Simulation summary

Calculations on orthorhombic yttrium platinum germanide Y₂PtGe₃ (space group Fmmm) with r2SCAN meta-GGA yield a ⟨V_Bader⟩(Y) of 16.0 Å^3, a ⟨V_Bader⟩(Pt) of 26.9 Å^3 and a ⟨V_Bader⟩(Ge) of 21.8 Å^3.

Calculations on triclinic MgMo₂O₂(PO₄)₂ (space group P1) with r2SCAN+U yield a ⟨V_Bader⟩(Mg) of 5.2 Å^3, a ⟨V_Bader⟩(Mo) of 11.0 Å^3, a ⟨V_Bader⟩(P) of 2.8 Å^3 and a ⟨V_Bader⟩(O) of 15.4 Å^3.

Calculations on monoclinic hafnium zirconium rhodium antimonide HfZrRh₂Sb₂ (space group Pm) with r2SCAN meta-GGA yield a ⟨V_Bader⟩(Hf) of 14.8 Å^3, a ⟨V_Bader⟩(Zr) of 14.8 Å^3, a ⟨V_Bader⟩(Rh) of 21.7 Å^3 and a ⟨V_Bader⟩(Sb) of 25.5 Å^3.

With r2SCAN meta-GGA, we obtain for orthorhombic intermetallic Y₂CoRhGa₄ (space group Amm2) a ⟨V_Bader⟩(Y) of 15.3 Å^3, a ⟨V_Bader⟩(Co) of 16.5 Å^3, a ⟨V_Bader⟩(Rh) of 21.4 Å^3 and a ⟨V_Bader⟩(Ga) of 18.3 Å^3.

Calculations on tetragonal CeRuAsO (space group P4/nmm) with r2SCAN meta-GGA yield a ⟨V_Bader⟩(Ce) of 18.1 Å^3, a ⟨V_Bader⟩(Ru) of 17.6 Å^3, a ⟨V_Bader⟩(As) of 20.3 Å^3 and a ⟨V_Bader⟩(O) of 12.7 Å^3.

With r2SCAN meta-GGA, we obtain for orthorhombic francium zinc germanide Fr₂ZnGe (space group Cmcm) a ⟨V_Bader⟩(Fr) of 45.7 Å^3, a ⟨V_Bader⟩(Zn) of 28.5 Å^3 and a ⟨V_Bader⟩(Ge) of 43.5 Å^3.

With r2SCAN meta-GGA, we obtain for CrFe (space group P4/nmm) a ⟨V_Bader⟩(Cr) of 12.1 Å^3 and a ⟨V_Bader⟩(Fe) of 12.6 Å^3.

With r2SCAN meta-GGA, we obtain for Ti4CoRh (space group P4/mmm) a ⟨V_Bader⟩(Ti) of 12.2 Å^3, a ⟨V_Bader⟩(Co) of 18.0 Å^3 and a ⟨V_Bader⟩(Rh) of 20.9 Å^3.